Computed values

Calculations on Be-substituted wurtzite ZnO (8.33% cation-site substitution) ((0001) epitaxial film, +1% biaxial strain, alloy modeled by one Zn₄₄Be₄O₄₈ SQS) with r²SCAN+rVV10 yield a volume per cation site of 22.63 Å³, a c/a ratio of 1.580, a mean internal parameter u of 0.3846 and a mean in-plane stress (positive if tensile) of 2.3 GPa.